Simulation summary

crystal	symmetry	case	theory	remark	result
ordered AlSb0.5P0.5	I-42d	Be incorporated on the Al sublattice (Be_Al)	a hydrogen-like model (on r2SCAN+rVV10's band mass)	a hydrogen-like estimate	deepest defect level measured from the nearest band edge 0.06 eV; defect acceptor level above the valence band edge 0.06 eV
cadmium beryllium sulfide CdBeS2	Pca2_1	P incorporated on the S sublattice (P_S)	r2SCAN+rVV10, against HSE06's band edges	-	deepest defect level measured from the nearest band edge 1.36 eV; defect acceptor level above the valence band edge 1.36 eV; classical capture barrier 2.20 eV; peak position of the acceptor luminescence band 1.86 eV
yttrium scandium oxide YSc3O6	Ia-3	Mg incorporated on the Sc sublattice (Mg_Sc)	r2SCAN, against HSE06's band edges	-	deepest defect level measured from the nearest band edge 1.07 eV; defect acceptor level above the valence band edge 1.07 eV
MgCu2SiSe3S	Cm	As incorporated on the Se sublattice (As_Se)	r2SCAN, against HSE06's band edges	-	deepest defect level measured from the nearest band edge 0.73 eV; defect acceptor level above the valence band edge 0.73 eV; classical capture barrier 2.60 eV; peak position of the acceptor luminescence band 1.32 eV
cadmium diarsenide	I4_122	H at an interstitial site (H_i)	a hydrogen-like model (on r2SCAN+rVV10's band mass)	a hydrogen-like estimate	deepest defect level measured from the nearest band edge 0.01 eV; defect donor level below the conduction band edge 0.01 eV
InAgGeS4	Pna2_1	Ga incorporated on the Ge sublattice (Ga_Ge)	r2SCAN, against HSE06's band edges	-	deepest defect level measured from the nearest band edge 0.75 eV; defect acceptor level above the valence band edge 0.75 eV; classical capture barrier 1.88 eV; peak position of the acceptor luminescence band 1.54 eV
CdZnBe3S5	P1	P on S's site	r2SCAN+rVV10, against HSE06's band edges	-	deepest defect level measured from the nearest band edge 1.47 eV; defect acceptor level above the valence band edge 1.47 eV; classical capture barrier 3.60 eV; peak position of the acceptor luminescence band 2.34 eV
W2BiSe3SBr2Cl	P-1	As incorporated on the Se sublattice (As_Se)	r2SCAN+rVV10, against HSE06's band edges	-	deepest defect level measured from the nearest band edge 0.14 eV; defect acceptor level above the valence band edge 0.14 eV
In2CuPSe2	I-4m2	H at an interstitial site (H_i)	a hydrogen-like model (on r2SCAN+rVV10's band mass)	a hydrogen-like estimate	deepest defect level measured from the nearest band edge 0.01 eV; defect donor level below the conduction band edge 0.01 eV
ordered CdGe0.5Si0.5As2	I-4	H at an interstitial site (H_i)	r2SCAN+rVV10, against HSE06's band edges	-	deepest defect level measured from the nearest band edge 0.26 eV; defect donor level below the conduction band edge 0.26 eV; defect acceptor level above the valence band edge 0.75 eV; formation energy of H_i⁺ at the VBM 1.02 eV
barium iridium niobium oxide Ba2IrNbO6	P6_3mc	K incorporated on the Ba sublattice (K_Ba)	r2SCAN, against HSE06's band edges	-	deepest defect level measured from the nearest band edge 0.27 eV; dopant acceptor level above the VBM 0.27 eV
Ga2SiSe	I-42d	Cd incorporated on the Ga sublattice (Cd_Ga)	r2SCAN, against HSE06's band edges	-	deepest defect level measured from the nearest band edge 0.34 eV; Cd acceptor level above the valence band maximum 0.34 eV
AuP5O13	P2_1	H at an interstitial site (H_i)	r2SCAN+rVV10, against HSE06's band edges	-	deepest defect level measured from the nearest band edge 0.75 eV; defect donor level below the conduction band edge 2.31 eV; defect acceptor level above the valence band edge 0.75 eV; formation energy of H_i⁺ at the VBM 0.49 eV
SnPbP4N8	Pc	Si incorporated on the P sublattice (Si_P)	r2SCAN+rVV10, against HSE06's band edges	-	deepest defect level measured from the nearest band edge 0.52 eV; dopant acceptor level above the VBM 0.52 eV
ordered Ga0.5Al1.5O3	Cm	F at an interstitial site (F_i)	r2SCAN, against HSE06's band edges	-	deepest defect level measured from the nearest band edge 2.02 eV; defect acceptor level above the valence band edge 2.02 eV
lead titanium iodide PbTiI6	P-3m1	H at an interstitial site (H_i)	r2SCAN+rVV10, against HSE06's band edges	-	deepest defect level measured from the nearest band edge 1.21 eV; defect donor level below the conduction band edge 1.21 eV; defect acceptor level above the valence band edge 1.31 eV
B2CS	I-42d	Be on B's site	a hydrogen-like model (on r2SCAN's band mass)	a hydrogen-like estimate	deepest defect level measured from the nearest band edge 0.07 eV; defect acceptor level above the valence band edge 0.07 eV
As2P2S7	P2_1/c	Ge incorporated on the As sublattice (Ge_As)	r2SCAN+rVV10, against HSE06's band edges	-	deepest defect level measured from the nearest band edge 1.46 eV; defect donor level below the conduction band edge 1.83 eV; dopant acceptor level above the VBM 1.46 eV
tetragonal β-bismuth oxide	-	Cr incorporated on the Bi sublattice (Cr_Bi)	r2SCAN, against HSE06's band edges	-	deepest defect level measured from the nearest band edge 0.95 eV
ZnAl6As4Se4	Pm	Be on Al's site	r2SCAN+rVV10, against HSE06's band edges	-	deepest defect level measured from the nearest band edge 0.36 eV; defect donor level below the conduction band edge 2.14 eV; dopant acceptor level above the VBM 0.36 eV
copper magnesium aluminum telluride CuMg3AlTe5	C222	Ni incorporated on the Cu sublattice (Ni_Cu)	r2SCAN+rVV10, against HSE06's band edges	-	deepest defect level measured from the nearest band edge 0.68 eV; defect donor level below the conduction band edge 1.79 eV; defect acceptor level above the valence band edge 1.91 eV; classical capture barrier 4.14 eV; peak position of the acceptor luminescence band 1.63 eV
copper cadmium aluminum telluride CuCdAlTe3	Cm	Be incorporated on the Al sublattice (Be_Al)	r2SCAN+rVV10, against HSE06's band edges	-	deepest defect level measured from the nearest band edge 0.15 eV; dopant acceptor level above the VBM 0.15 eV
LaIrO3	Pnma	Ca on La's site	r2SCAN, against HSE06's band edges	-	deepest defect level measured from the nearest band edge 0.19 eV; defect acceptor level above the valence band edge 0.19 eV
protactinium oxytribromide	C2/m	Zr incorporated on the Pa sublattice (Zr_Pa)	r2SCAN+rVV10, against HSE06's band edges	-	deepest defect level measured from the nearest band edge 1.24 eV; dopant acceptor level above the VBM 1.24 eV
YTlTeSe	P6_3mc	H at an interstitial site (H_i)	r2SCAN+rVV10, against HSE06's band edges	-	deepest defect level measured from the nearest band edge 0.14 eV; defect donor level below the conduction band edge 1.33 eV; defect acceptor level above the valence band edge 0.14 eV; formation energy of H_i⁺ at the VBM 1.61 eV
Sr2Bi2O2S3	C2/m	Na on Sr's site	a hydrogen-like model (on r2SCAN's band mass)	a hydrogen-like estimate	deepest defect level measured from the nearest band edge 0.01 eV; defect acceptor level above the valence band edge 0.01 eV
zinc azide	P2_1/c	C incorporated on the N sublattice (C_N)	r2SCAN+rVV10, against HSE06's band edges	-	deepest defect level measured from the nearest band edge 1.50 eV; dopant acceptor level above the VBM 1.50 eV
boron arsenide	P6_3mc	H at an interstitial site (H_i)	r2SCAN+rVV10, against HSE06's band edges	-	deepest defect level measured from the nearest band edge 0.92 eV; defect donor level below the conduction band edge 1.49 eV; defect acceptor level above the valence band edge 0.99 eV; formation energy of H_i⁺ at the VBM 2.61 eV
tetraarsenic tetrasulfide	C2/c	Ge incorporated on the As sublattice (Ge_As)	r2SCAN+rVV10, against HSE06's band edges	-	deepest defect level measured from the nearest band edge 0.93 eV; defect donor level below the conduction band edge 2.05 eV; dopant acceptor level above the VBM 0.93 eV
MoTe2O7	P-1	Co at an interstitial site (Co_i)	r2SCAN+rVV10, against HSE06's band edges	-	deepest defect level measured from the nearest band edge 1.88 eV; defect donor level below the conduction band edge 0.65 eV; defect acceptor level above the valence band edge 3.37 eV
rubidium gallium sulfide RbGaS2	C2/c	Zn incorporated on the Ga sublattice (Zn_Ga)	r2SCAN+rVV10, against HSE06's band edges	-	deepest defect level measured from the nearest band edge 1.28 eV; defect acceptor level above the valence band edge 1.28 eV; classical capture barrier 0.83 eV
RbPSeS2	Immm	Si incorporated on the P sublattice (Si_P)	r2SCAN+rVV10, against HSE06's band edges	-	deepest defect level measured from the nearest band edge 1.01 eV; dopant acceptor level above the VBM 1.01 eV